## tantalum mononitride (TaN) [No. 187], WC-type, (11-22)[-1-123] shear, other stress components relaxed
r2SCAN results
volume strain ε_V under 21% applied shear strain: 1.4 %
volume strain ε_V under 24.5% applied shear strain: 2.4 %
volume strain ε_V under 28% applied shear strain: 3.8 %
volume strain ε_V under 29.8% applied shear strain: 4.7 %
volume strain ε_V under 31.5% applied shear strain: 5.8 %

## F at the Σ3 symmetric tilt boundary with (111) boundary plane and [1-10] tilt axis in fcc Cu, replacing Cu at the grain-boundary plane, solute density 1/0.66 nm⁻²
r2SCAN results
remark: this method missed its lab check
E_seg relative to a substitutional site in bulk Cu (negative if bound): 0.01 eV

## overall reaction MoCl4(g) + 6 SiH2Cl2(g) = MoSi2(s) + 4 SiCl4(g) + 6 H2(g)
r2SCAN+rVV10//rev-vdW-DF2 results
remark: this method missed its lab check, putting depositions too far uphill
reaction energy (electronic): -4.32 eV
reaction free energy ΔG(T = 200 °C, p_i = 1 bar for each gas): -5.16 eV
reaction free energy ΔG(T = 300 °C, p_i = 1 bar for each gas): -5.29 eV
reaction free energy ΔG(T = 400 °C, p_i = 1 bar for each gas): -5.43 eV

## unsupported (001) nanosheet comprising 6 cationic layers of orthorhombic Pca21-ZrO2, polar c direction, ε_∥ = -3% (biaxial), each 25 Å² cell carrying 1 extra OH⁻ on its positive surface and 1 extra H⁺ on its negative surface
r2SCAN+rVV10 results
remark: not checked against measurements
polar displacement at the film center normalized to the bulk value (along the bulk polar direction): 101 %
modulus of the in-plane polar displacement u_IP (cations relative to anions, slab centre): 0.008 Å
u_cation − u_anion at the slab center, projected on the normal pointing to the positive face: 0.318 Å

## Ru at the Mo(110)/α-Al2O3(0001) coincidence interface with Al-terminated α-Al2O3, ground-state solute site, one solute per 0.77 nm² of interface, lattice-matched at 11:4 surface cells with a 7.1° twist, Al2O3 strained by 2.4% and -3.9%
r2SCAN results
remark: an idealized interface, with no sites tried inside the Al2O3
closest Ru-Mo separation at the solute atom: 2.66 Å
closest Ru-Al separation at the solute atom: 2.82 Å
Bader charge of solute Ru: -1.20 e
Voronoi volume of the Ru solute: 16.9 Å³

## HfOsSi [Ima2], r2SCAN structure, axes c < a < b
PBEsol results
average Fermi velocity: 3.97 ×10⁵ m/s

## SiH2Cl2 on an amorphous Si2N2O substrate functionalized with NH2 (1.7/nm²), OH (3.4/nm²) and NH (3.4/nm²), molecularly adsorbed at 0.85 per nm²
HSE06-D3//r2SCAN+rVV10 results
remark: not checked against measurements; one small patch, and a learned potential made the glass; the surface is metastable, as it has a lower form
adsorption energy, defined as E(adsorbate/surface) − E(surface) − E(free adsorbate): -0.62 eV

## adsorbed Cl atom on the bare (100) surface of MgO, areal density of adsorbates: 0.71 nm⁻²
HSE06-D3//r2SCAN+rVV10 results
remark: not checked against measurements
adsorption energy, defined as E(adsorbate/surface) − E(surface) − E(free adsorbate): -1.41 eV
E_ads (vs. ½ Cl2): -0.09 eV

## W (110), bare, bis(ethylcyclopentadienyl)ruthenium adsorbed on a full inhibitor layer of (dimethylamino)trimethylsilane (bound by SiMe3(NMe2) → SiC5H14N* + ½ H2; 2.0 per nm²), less one molecule per cell,, lateral cell area: 1.48 nm²
transition-state theory on optB88-vdW//r2SCAN+rVV10 results
remark: not checked against measurements; with estimated vibrations
Arrhenius activation energy of molecular desorption at 250 °C: 1.55 eV
log10 of the rate coefficient for molecular desorption in s⁻¹ at 150 °C: 0.2
log10 of the rate coefficient for molecular desorption in s⁻¹ at 250 °C: 3.8
log10 of the rate coefficient for molecular desorption in s⁻¹ at 350 °C: 6.1

## amorphous 2:1:1 indium-gallium-zinc oxide, O atom (bonded to 2 In and 1 Ga at 1.93 to 2.07 Å), pristine structure from quench run 1
r2SCAN results
remark: such values missed their lab check; a learned potential made the glass
¹⁷O NMR quadrupolar coupling parameter C_Q: 4.89 MHz
EFG asymmetry parameter η: 0.36

## SiH3SiH* → SiH3* + SiH* on Si-terminated CoSi2(111)
harmonic transition-state theory on rev-vdW-DF2 results
remark: this method missed its lab check on barriers; an earlier saddle may be higher
log10 of the forward rate coefficient in s⁻¹ at 200 °C: 7.8
log10 of the forward rate coefficient in s⁻¹ at 300 °C: 8.5
log10 of the forward rate coefficient in s⁻¹ at 400 °C: 9.0
log10 k_b (s⁻¹ per site, unit coverages) at 300 °C: 3.6

## tantalum monocarbide (TaC) [No. 225], nitrogen atoms randomly occupying carbon lattice sites, c = 2.9/100 per lattice site, or 6% relative to C sites only, static ions, directional average
r2SCAN + Kubo-Greenwood on PBEsol geometries results
remark: not checked against measurements; the extrapolation to zero broadening is over 20% unsure
residual electrical resistivity: 8.0 uOhm cm
ρ_res/c (c = defect concentration): 2.8 μΩ cm per % of sites

## amorphous In-Zn oxide (In:Zn = 1:3), Zn atom (bonded to 4 O; 2.95 Å from the defect) at interstitial H (charge -1; as a hydroxyl; nearest metals Zn at 2.6 Å, In at 2.7 Å, In at 2.8 Å, Zn at 2.9 Å and Zn at 2.9 Å)
LAK on r2SCAN geometries results
remark: such values missed their lab check; a learned potential made the glass; it may ionize in a larger cell; metals trap two of the electrons, and in HSE06 such forms are almost never as stable as charge +1
electric quadrupole interaction constant C_Q(⁶⁷Zn): -28.3 MHz

## clean α-Al2O3(0001) slab, surface O atom (bonded to 2 Al, and to Mo of the adsorbate; 0.1 Å below the adsorbate-free surface's top heavy atom) beside the adsorbed product of the step MoF6 → MoF5* + F*, adsorbed at an areal density of 0.73/nm²
HSE06 ΔSCF on r2SCAN+rVV10 geometries results
remark: its lab check passed, but had no case like this; the product may have lower forms; less sure, as electrons probably drifted into a level that the hole pulls down
O 1s binding energy (referenced to the vacuum level of the adsorbate-free surface, calibrated to one measured line): 536.58 eV
ΔBE(O 1s) vs. the substrate peak: 1.35 eV

## the gas-phase dissociation MoO2F2 → MoOF2 + O
B2GP-PLYP-D3(BJ)//ωB97X-D3(BJ) results
remark: not checked against measurements
BDE(0 K): 6.62 eV

## isolated slab with 2 metal-atom layers built from bulk P21/c Hf0.5Zr0.5O2 in the (111) orientation, 4 H2O adsorbed on each side of the slab per 49 Å² cell, alternating Hf and Zr cation planes
r2SCAN+rVV10 results
remark: not checked against measurements; sensitive to the arrangement of H
abs. face-to-face vacuum-level offset: 0.16 eV
ionisation energy minus that of the adsorbate-free film (taken from the bulk valence band edge, mean of both sides): -0.83 eV

## aqueous oxidation of the Si-H bond of Si(OSiH3)2(SiH3)-H (a cluster model of silicon's native oxide) by HO2⁻, with 3 extra water molecules treated explicitly, 1 mol L⁻¹ etchant, oxidation via a multistep mechanism
PBE0-D3(BJ)/SMD//B3LYP-D4 results
remark: this method missed its lab check; the change with temperature is unreliable
log10 of the pseudo-first-order Eyring rate constant per bond in s⁻¹ at 80 °C and 1 mol/L etchant: 5.7

## amorphous SiO2 with 4.1 OH per nm², reaction O-H* + HfCp2Cl2 → O-Hf(C5H5)2Cl* + HCl (HfCp2Cl2 = dichlorobis(cyclopentadienyl)hafnium) at a full inhibitor layer of (dimethylamino)trimethylsilane (bound by SiMe3(NMe2) + H* → SiC3H9* + C2H7N; 2.8 per nm²), less one molecule per cell,, 1.45 nm² cell, gas at 10 Pa
transition-state theory on optB88-vdW//r2SCAN+rVV10 results
remark: not checked against measurements; one patch of a glass that a learned potential made; the slab has a lower form; with estimated vibrations
Arrhenius activation energy E_a with the adsorbed state as initial state, T = 250 °C: 1.41 eV
log10[k(250 °C)/s⁻¹] for the adsorbed precursor state reacting: -1.8
log10 of the backward rate constant (s⁻¹) at 250 °C: 11.9
−k_B d ln k_des/d(1/T) of the gaseous product at 250 °C: 0.34 eV
log10 k in s⁻¹ for the product desorption step at 250 °C: 12.3
log10 of the reaction probability at 250 °C: -10.0

## gas-phase dissociative ionization e⁻ + TiCl2(NEtMe) → TiCl(NEtMe) + Cl⁺ + 2 e⁻
r2SCAN-D4//ωB97X-D3(BJ) results
remark: not checked against measurements
thermodynamic threshold (T = 0 K): 18.00 eV

## clean GaAs(001)-β2(2×4), reaction Ga(CH3)3(g) → Ga(CH3)2* + CH3* (dissociative adsorption; Ga(CH3)2 goes to the As atom and CH3 to the Ga atom) at a threefold atom at the trench's edge and the dimer atom that it bears (bare Ga and bare As), 2.55 nm² cell
HSE06-D3(BJ)//r2SCAN+rVV10 results
remark: not checked against measurements
binding energy before reaction (negative if bound): -0.79 eV
reaction energy with the separated reactants as the zero of energy, to the product: -1.73 eV

## CdCu2 Laves phase [No. 194]
r2SCAN + Boltzmann transport results
remark: this method missed its lab check
a-axis electron mean free path at 295 K, ρλ/ρ_ph: 14.2 nm
phonon-limited electron mean free path at 295 K along the c axis, calculated as ρλ divided by the phonon-limited resistivity: 13.2 nm
current-weighted electron MFP along a at 295 K: 16.0 nm
electron mean free path along [001], weighted by contribution to the current, at 295 K: 14.2 nm

## monoclinic P21/c ZrO2 with 3.12% anion-site N doping and 1.56% of O sites vacant for charge compensation, fully relaxed Zr32O61N2 supercell
HSE06 on r2SCAN+rVV10 geometries results
remark: not checked against measurements
ΔE_HOMO relative to the polar Pca2_1 phase, aligned at the anions: -0.09 eV
ΔE_C relative to the polar Pca21 phase (aligned at the anions): 0.09 eV

## (111) SrTiO3/LaAlO3 perovskite SL, bilayer period of 3 + 1 cation planes, mechanically free, symmetry P1
r2SCAN+rVV10 results
remark: not checked against measurements
avg. bond distance for Al: 1.910 Å
min. Al bond length: 1.907 Å
ECoN(Al): 6
Δr_max(Al) from the ideal site: 0.01 Å
Δr_max(O) from the ideal site: 0.20 Å

## Y- and Ta-codoped o-HfO2 (Pca2₁), Y at 6.25% and Ta at 6.25% of the cation sublattice, (001) growth plane, -2% biaxial strain, disorder represented by a single quasi-random Hf28Y2Ta2O64 supercell
r2SCAN+rVV10 results
mass density: 10.502 g/cc
effective polar vibrational mode frequency: 326 1/cm